Simulation summary

r2SCAN+rVV10 predicts that a Ti interstitial in cristobalite-like GeSe$_{2}$ (space group I$\bar{4}$2d) has a d$_{NN}$(Ti–Se) at q = +3 of 2.55 angstrom, a d$_{NN}$(Ti–Se) at q = +2 of 2.55 angstrom, a d$_{NN}$(Ti–Se) at q = 0 of 2.55 angstrom, a d$_{NN}$(Ti–Se) at q = -1 of 2.47 angstrom, a d$_{NN}$(Ti–Se) at q = -2 of 2.41 angstrom and a d$_{NN}$(Ti–Se) at q = -3 of 2.43 angstrom.